Calculated properties

Formula, Case, Method, Result
the second transition state in the aqueous cleavage of the Sn-O bond of Sn(OH)-OSnOH (a cluster model of SnO) by F⁻, "3 further explicit waters, etchant at 1 mol/L, a path on which the metal first binds the new group; at this point: Sn-O breaks", B3LYP-D4/C-PCM, d(Sn–O) for the bond to the leaving group 3.273 angstrom; imaginary frequency magnitude 45 cm^-1
TS2 for Sn–O bond cleavage in Sn(OH)-OSnOH (SnO cluster model) by aqueous HF2⁻, "3 further explicit waters, etchant at 1 mol/L, a path on which the metal first binds the new group; at this point: Sn-F forms and Sn-O breaks", B3LYP-D4/C-PCM, "d(Sn–O) for the bond to the leaving group 2.162 angstrom; imaginary frequency magnitude 60 cm^-1; r(Sn–F, forming) 3.001 angstrom; entering group–reaction centre–leaving group angle 57 °"